Calculations on tetragonal perovskite TiBaO3 (at 7.5 GPa) with GGA-PBEsol yield a lowest zone-centre optic mode frequency (negative when imaginary) of -59.68 cm⁻¹.
When ZnS (cubic, F-43m) is measured, the electronic permittivity is 5.13. Calculations on wurtzite ZnS with GGA-PBE yield a lowest zone-centre optic mode frequency (negative when imaginary) of 66.97 cm⁻¹ and a direction-averaged optical dielectric constant of 5.845.
Calculations on AgAsO2 (space group C2/m) with SevenNet-0 (machine-learned potential) yield a lowest zone-centre optic mode frequency (negative when imaginary) of 36.41 cm⁻¹.
With MACE-MPA-0 (machine-learned potential), we obtain for hexagonal Rb3As (under biaxial strain of +1% in the (0001) plane) a lowest zone-centre optic mode frequency (negative when imaginary) of 34.56 cm⁻¹.
With CHGNet 0.3.0 (machine-learned potential), we obtain for the niobium molybdenum oxide NbMoO5 (space group Amm2) a lowest zone-centre optic mode frequency (negative when imaginary) of -62.10 cm⁻¹.
With GGA-PBE, we obtain for HgMg2SeTe2 (space group I-4m2) (under biaxial strain of +3.6% in the (001) plane) a lowest zone-centre optic mode frequency (negative when imaginary) of 26.98 cm⁻¹.
Calculations on ordered Zr0.5Hf0.5O2 (space group P-4m2) (at 3 GPa) with PET-OMAD-S (machine-learned potential) yield a lowest zone-centre optic mode frequency (negative when imaginary) of 113.0 cm⁻¹.
With PET-MAD-S 1.6 (machine-learned potential), we obtain for Mo3Ru3P2 (space group Pm) a lowest zone-centre optic mode frequency (negative when imaginary) of 93.49 cm⁻¹.
Calculations on ordered In0.75Al0.25P0.5Sb0.5 (space group Amm2) with r2SCAN meta-GGA yield a lowest zone-centre optic mode frequency (negative when imaginary) of 40.93 cm⁻¹.
With MACE-MPA-0+D3(BJ) (machine-learned potential), we obtain for SrPbZr2O6 (space group Pmm2) a lowest zone-centre optic mode frequency (negative when imaginary) of 51.37 cm⁻¹.
With GGA-PBE, we obtain for an atomically thin sheet of molybdenum sulfide MoS2 (+1.6% in-plane uniaxial strain perpendicular to the shortest lattice vector, other dimensions fixed) a lowest zone-centre optic mode frequency (negative when imaginary) of 272.4 cm⁻¹.
With PBE+D3(BJ), we obtain for berndtite (SnS2) (space group P-3m1) (+2% [1-100] uniaxial strain) a lowest zone-centre optic mode frequency (negative when imaginary) of 190.0 cm⁻¹.
With SevenNet-0 (machine-learned potential), we obtain for ordered In0.5Sc0.25Al0.25N (space group P3m1) a lowest zone-centre optic mode frequency (negative when imaginary) of 62.04 cm⁻¹.
Measurements on SiO2 (P42/mnm) find a refractive index of 1.799 (stishovite, at 589 nm, single value) and a size of the birefringence of 0.027 (stishovite, at 589 nm). Measurements on SiO2 (amorphous) find an electronic permittivity of 2.25. Calculations on stishovite (SiO2) (space group P42/mnm) with GGA-PBE yield a lowest zone-centre optic mode frequency (negative when imaginary) of 223.0 cm⁻¹, a direction-averaged optical dielectric constant of 3.469, a mean long-wavelength refractive index of 1.862 and a birefringence (ne − no) of 0.048.
Calculations on Cu3Au-type SnPd3 (+1% strain along [111], no Poisson relaxation) with MACE-MPA-0+D3(BJ) (machine-learned potential) yield a lowest zone-centre optic mode frequency (negative when imaginary) of 111.8 cm⁻¹.
Calculations on ordered In0.5Ga0.5Se (space group P-6m2) with PBE+D3(BJ) yield a lowest zone-centre optic mode frequency (negative when imaginary) of 11.45 cm⁻¹.
Calculations on CuAu-type BiLi (at 2 GPa) with r2SCAN meta-GGA (remark: doubtful) yield a lowest zone-centre optic mode frequency (negative when imaginary) of 185.7 cm⁻¹.
Calculations on B1 SrS (+3% [001] uniaxial strain) with GGA-PBEsol yield a lowest zone-centre optic mode frequency (negative when imaginary) of 138.0 cm⁻¹.
In the lab, unstrained ZnSe (F-43m) shows a refractive index of 2.62 (average index, visible). In the lab, unstrained ZnSe (phase not stated) shows an electronic permittivity of 5.9 (optical dielectric constant). Calculations on wurtzite ZnSe (-0.5% [0001] uniaxial strain) with GGA-PBEsol yield a lowest zone-centre optic mode frequency (negative when imaginary) of 50.68 cm⁻¹, a direction-averaged optical dielectric constant of 7.304 and a mean long-wavelength refractive index of 2.703.
With MACE-MPA-0 (machine-learned potential), we obtain for Ta4PBr (space group P4mm) a lowest zone-centre optic mode frequency (negative when imaginary) of 49.35 cm⁻¹.
Calculations on ordered In0.5Ga0.5P0.5Sb0.5 (space group Pmm2) with DFT-LDA yield a lowest zone-centre optic mode frequency (negative when imaginary) of 51.48 cm⁻¹.
With r2SCAN meta-GGA, we obtain for cubic GaAs (under biaxial strain of +3% in the (001) plane) a lowest zone-centre optic mode frequency (negative when imaginary) of 253.0 cm⁻¹.
With PET-OMAD-S (machine-learned potential), we obtain for Sn4PbGeS6 (space group C2/m) a lowest zone-centre optic mode frequency (negative when imaginary) of -57.60 cm⁻¹.
Calculations on PbWO5 (space group Amm2) with MACE-MPA-0 (machine-learned potential) yield a lowest zone-centre optic mode frequency (negative when imaginary) of -97.21 cm⁻¹.